Calculated properties

Crystal; System; Functional; Remark; Result
substitutional nitrogen impurity (N_O) in amorphous InGaZnO4 prepared by melt quenching at 270 K/ps; O site with Ga–O = 1.88 Å, In–O = 2.08, 2.36 Å and Zn–O = 2.28 Å before defect formation; hybrid DFT (HSE06); "a learned potential made the glass; not checked against measurements, and a related check on crystals missed; a single hole may be bound too weakly; one site in one model; includes a lasting rearrangement of the glass"; "(+1/0) CTL below the CBM 1.24 eV; (+1/0) CTL above the VBM 1.36 eV"
substitutional chlorine impurity (Cl_O) in an amorphous oxide of In and Ga in the atomic ratio 1:1; on a host O site, original nearest neighbours Ga (1.88 Å), Ga (1.90 Å) and In (2.18 Å); HISS; "a learned potential made the glass; not checked against measurements; one site in one model; may include the glass's own relaxation"; (+1/-1) CTL below the CBM -0.47 eV
V_O in a-In-Ga-Zn-O (In:Ga:Zn = 1:2:1); mean value over samples; DD-PBE0; "a learned potential made the glass; not checked against measurements"; +2/0 transition level depth below the conduction band edge, from the global-minimum site of each charge state 0.36 eV